First-principles data

crystal	system	method	remark	result
Ga2O3 (amorphous)	Ga atom (neighbours O at 1.79, 1.81, 1.81 and 1.97 Å; nearest metal Ga at 2.84 Å; 2.7 Å from the defect) at interstitial H (charge 0; as unbonded H; nearest metals Ga at 2.4 Å, Ga at 2.7 Å, Ga at 2.8 Å, Ga at 2.9 Å and Ga at 3.0 Å)	r2SCAN	a learned potential made the glass; this method's Ga and In couplings were 30 to 70% too small in two measured radicals; the isotropic part lacks core polarization; this form is never the stable one in HSE06	isotropic hyperfine parameter for ⁶⁹Ga -22.0 MHz; principal value of A(⁶⁹Ga) with the smallest magnitude -21.6 MHz; principal ⁶⁹Ga HFCC (middle in magnitude) -21.9 MHz; ⁶⁹Ga hyperfine principal value (largest in magnitude) -22.6 MHz
amorphous In-Ga-Zn-O (In:Ga:Zn = 1:1:4)	Zn atom (neighbours O at 1.92, 2.01 and 2.01 Å; H at 1.66 Å; nearest metal Zn at 2.57 Å; 1.66 Å from the defect) at interstitial H (charge -1; as H on metal; nearest metals Zn at 1.7 Å, Zn at 1.8 Å, Zn at 2.4 Å, Zn at 2.6 Å and Zn at 2.6 Å)	r2SCAN	such values missed their lab check; a learned potential made the glass; usually not the lowest form at this charge	zinc-67 quadrupolar coupling C_Q -19.9 MHz; ηQ 0.27
O⁻ + TaCl2⁺ ion-pair channel of gas-phase TaOCl2 under electron impact	-	ωB97M-V//ωB97X-D3(BJ)	not checked against measurements	reaction threshold energy from thermochemistry at 0 K 14.29 eV
isolated Ge⁰–Re⁰ atom pair	lowest-energy state found, classical scattering from the repulsive branch, as a function of c.m. collision energy	scalar-relativistic Hartree-Fock	not checked against measurements	momentum-transport cross section for collisions at 100 eV 4.73 Å²; momentum-transport cross section for collisions at 300 eV 2.98 Å²; momentum-transport cross section for collisions at 1000 eV 1.68 Å²; momentum-transport cross section for collisions at 3000 eV 0.945 Å²
clean Mo(110) surface	MoO2Cl2 adsorbed on a full inhibitor layer of (dimethylamino)trimethylsilane (bound by SiMe3(NMe2) → SiC5H14N* + ½ H2; 2.0 per nm²), simulation cell cross-section 1.54 nm²	transition-state theory on r²SCAN+rVV10	not checked against measurements; with estimated vibrations	activation energy for molecular desorption from the Arrhenius equation at 400 °C 1.84 eV; log10 of the prefactor of molecular desorption in s⁻¹ at 400 °C 18.2; log10 of the molecular desorption rate constant in s⁻¹ at 250 °C 0.4; log10 of the molecular desorption rate constant in s⁻¹ at 400 °C 4.4; log10 of the molecular desorption rate constant in s⁻¹ at 550 °C 6.9
gaseous GeH2	name: germylene	binary-encounter-Bethe (BEB) theory on Hartree-Fock orbitals with an ωB97M-V threshold	not checked against measurements	total electron impact ionisation cross-section at 70 eV 4.87 Å²; total electron impact ionisation cross-section at 100 eV 4.38 Å²; total electron impact ionisation cross-section at 200 eV 3.10 Å²; total electron impact ionisation cross-section at 500 eV 1.67 Å²; total electron impact ionisation cross-section at 1000 eV 0.977 Å²
bare Cu(111) surface relative to amorphous SiO2 with 4.1 OH nm⁻²	initial uptake of HfCl4 after the inhibitor 1,2,4-triazole (100 Pa; a layer with a one-molecule gap in each cell wherever it stays), precursor supplied at 10 Pa	transition-state theory on rev-vdW-DF2//r²SCAN+rVV10 (no better than guessing on published processes)	this method missed its lab check on sticking probabilities; first steps on ideal surfaces, not a film's selectivity; one patch of a glass that a learned potential made; the slab has a lower form; this approach missed its lab check on selectivity; uptake on Cu(111) may be too high	log10 of the uptake rate ratio of Cu(111) to SiO2 at 150 °C -0.6
oxygen vacancy with incorporated nitrogen near the interface between amorphous Al2O3 and the amorphous In3GaZn2O8 beneath it	z = 2.6 Å into amorphous In3GaZn2O8, with z = 0 at interface 1	HISS	one site in one model; a metastable level in HSE06; the glass itself may hold the carrier; includes a wider rearrangement of the stack; the same calculation in HSE06 missed its lab check	(+2/+1) charge transition level above the a-In3GaZn2O8 VBM 2.63 eV
the gas-phase dissociative electron attachment e⁻ + ZrCl2(OMe)2 → ZrCl(OMe)2⁻ + Cl	-	r²SCAN-D4//ωB97X-D3(BJ)	not checked against measurements	reaction threshold energy from thermochemistry at 0 K 4.68 eV
HCl adsorbed on GaN(10-10) with one OH on each top Ga and one H on each top N	coverage 1.01 per nm², reacted: split into Cl (unbound) and H (on O), 1 Cl-H bond opened	ωB97M-V//r²SCAN+rVV10	not checked against measurements	adsorption energy of the reacted state relative to the gas-phase molecule (negative if exothermic) -0.84 eV
alpha-quartz SiO2	C–F complex (C_O–F_i), charge +1, atom: F with 1 C at 1.29 Å, part of the defect	r2SCAN	-	ground-state partial charge on fluorine from Bader analysis -0.62 e
the aqueous equilibrium [In(H2O)6]³⁺ + C4H13N3 ⇌ [In(C4H13N3)(H2O)3]³⁺ + 3 H2O	ligand, in any protonation state: diethylenetriamine	PBE0-D3(BJ)/SMD//B3LYP-D4 with no outer waters	the same calculation in ωB97M-V/SMD missed its lab check; the method's mean absolute error on like measurements is 8.8 log units	common logarithm of the equilibrium binding constant at 25 °C 28.1
amorphous ZrO2 layer between (001)-oriented TiN electrodes with an additional 5.2 oxygen atoms per square nanometre	Ti atom (bonded to 1 O at 1.83 Å and 5 N at 2.12 to 2.33 Å; in the electrode's outer plane) in a stack	r²SCAN ΔSCF	atoms' shifts narrowly missed their lab check; one small model of the interface	Ti 2p3/2 CEBE (zero at EF, scale calibrated to one measured line) 456.08 eV; ΔEB(Ti 2p) relative to the mean line inside the electrode 1.00 eV
amorphous In-Ga-Zn-O (In:Ga:Zn = 3:1:1)	In atom (bonded to 6 O; to 4 O without the defect; 3.91 Å from the defect) at interstitial H (charge -1; as a hydroxyl; nearest metals In at 2.5 Å, In at 2.6 Å, In at 2.7 Å, Zn at 2.8 Å and In at 2.8 Å)	HSE06 on r²SCAN geometries	such values missed their lab check, which had only other elements; a learned potential made the glass; metals trap two of the electrons, and in HSE06 such forms are almost never as stable as charge +1; includes a lasting rearrangement of the glass; the sign means little, as η is near 1	nuclear quadrupole interaction constant C_Q(¹¹⁵In) 136 MHz
alpha-Si3N4	Mn at an interstitial site (Mn_i)	DD-RSH-CAM	a lower state may be missing; this method missed its lab check on levels	zero-phonon line (ZPL) for hole capture at q = +1 4.90 eV; Franck–Condon relaxation energy on hole trapping by the +1 charge state 0.74 eV; mean energy of the phonons coupled to hole capture by a centre of charge +1 80 meV; lower bound to the Huang-Rhys S factor for hole capture at a centre in charge state +1 9.2; classical activation barrier to radiationless hole capture at a centre of charge +1 5.90 eV; peak emission energy Eem for hole capture at charge +1 (if radiative) 4.17 eV
Ir(111)-(2×2) with 0.25 ML of O in fcc sites	C atom (in C4H10Al; bonded to 2 H, C and Al) of reacted AlEt3 (split into C4H10Al (on Ir and O) and C2H5 (on O)), coverage 0.98 × 10¹⁴ cm⁻²	RPBE ΔSCF on r²SCAN+rVV10 geometries	not checked against measurements; other products may be lower	core-level C 1s binding-energy shift (relative to C bonded to 2 H, C and Al in gaseous AlEt3, after adding the adsorbate-free surface's work function) -0.67 eV